TiOBr, 2D sheet by LDA+U -> theoretical energy gap 0.0 eV
PbBr2 (Pnma), lattice fixed to that of PbCl2 by GGA-PBEsol -> theoretical energy gap 2.9 eV
ordered Mg0.75Cd0.25S (P-43m), ε_biax = -1.5% in the (111) plane by PBE0@PBE -> theoretical energy gap 4.5 eV
rutile HfO2, +3% uniaxial deformation along [110], cell otherwise fixed by GGA-PBE -> theoretical energy gap 3.9 eV [observed: unstrained HfO2 (phase not stated): band gap 5.68 eV]
Na2SO (P31m), ε_biax = -2% in the (0001) plane by PBE0@PBE -> theoretical energy gap 3.1 eV
CoNiSi (P3m1) by revTPSS -> theoretical energy gap 0.0 eV
SnGaSbTe4, sheet by DFT-LDA -> theoretical energy gap 0.0 eV
rutile MgF2 by GW (G₀W₀@PBE) -> theoretical energy gap 11.5 eV [observed: band gap 12.0 eV]
CsKHfF6 (P3m1), +2.4% biaxial strain in the (0001) plane by GW (G₀W₀@PBEsol) -> theoretical energy gap 10.5 eV
AuTe2I (Pmma), +2.4% biaxial strain in the (001) plane by GGA-PBE -> theoretical energy gap 0.0 eV
Ba2TiSnO6 (P4/mmm) by HSE -> theoretical energy gap 3.2 eV
Ag11CuSn4 (Fmm2), ε_biax = -3% in the (010) plane by GGA-PBEsol -> theoretical energy gap 0.0 eV
Al2InN3 (P-3m1), -1% biaxial strain in the (0001) plane by GGA-PBE -> theoretical energy gap 2.4 eV
Hf3S3Te2Se (P31m) by DFT-LDA -> theoretical energy gap 0.0 eV
Pb3Bi2 (P-3m1) by GGA-PBE -> theoretical energy gap 0.0 eV
Cd4HgSSe4 (R3m), at a pressure of 2 GPa by GGA-PBE -> theoretical energy gap 0.3 eV
double perovskite Ba2MgWO6 (Fm-3m) by GGA-PBEsol -> theoretical energy gap 2.9 eV
Ge5Si9 (R3m), +1.5% uniaxial deformation along [0001], cell otherwise fixed by GFN1-xTB (tight binding) -> theoretical energy gap 0.3 eV
PbTeO3 (P21/m) by r2SCANh -> theoretical energy gap 3.2 eV
rock-salt CaSe (Fm-3m), +1.5% uniaxial strain along [110], other dimensions held by GW (G₀W₀@PBE) -> theoretical energy gap 3.7 eV [observed: unstrained CaSe (NaCl structure, Fm-3m): band gap 3.85 eV (2 K, indirect, X-Gamma)]
ordered CuS0.5Se0.5 (P3m1), ε_biax = +2% in the (0001) plane by DFT-LDA -> theoretical energy gap 0.0 eV
GeSiC2 (P3m1), on the lattice of SnSiC2 by WC -> theoretical energy gap 1.6 eV
WReSe2Te2 (P3m1) by GGA-PBE -> theoretical energy gap 0.0 eV
ordered ZnS0.8Se0.2 (R3m) by r²SCAN -> theoretical energy gap 2.2 eV